RbNbF₅ in C2/c, No. 15 by r²SCAN shifted to the HSE06 gap -> theoretical energy difference ΔE (absorption onset minus band gap) 0.02 eV, direct optical absorption onset E_onset at 10 μm⁻¹ 2.30 eV, 589 nm absorption coefficient due to k-conserving transitions 0.00 per μm, ideal solar cell efficiency for a 0.5 μm thick absorber with direct absorption only 10.5 %
Ba₂Bi₂O₇ in Imma, No. 74 by r²SCAN shifted to the HSE06 gap -> theoretical energy difference ΔE (absorption onset minus band gap) 0.60 eV, direct optical absorption onset E_onset at 10 μm⁻¹ 2.75 eV, 589 nm absorption coefficient due to k-conserving transitions 1.6 per μm, ideal solar cell efficiency for a 0.5 μm thick absorber with direct absorption only 15.7 %